Simulation summary

Compound  Symmetry  System  Functional  Remark  Bulk modulus [GPa]  experiment
In2Ga2SbAs2P  No. 25  -  PET-OMat-S (machine-learned potential)  -  51  -
ordered Sn0.5Si0.5O2  No. 65  on the lattice of SnGeO4  DFT-PBEsol  -  160  -
Sn3SSe2  Immm  -  DFT (LDA)  -  61  -
InGaSeTe  No. 160  -  PBE+D4  -  30  -
LiPbN  P42/mmc  -  DFT-PBEsol  -  66  -
Mo3ReS8  No. 44  -  GFN1-xTB (tight binding)  doubtful: it relaxed to a cell whose proportions differ from the given one's by over 8%  52  -
ordered AlAs0.25Sb0.75  No. 115  -  DFT-PBE  -  53  -
zincblende copper monochloride  No. 216  -  DFT-PBEsol  doubtful  67  bulk modulus 39.3 GPa (sphalerite)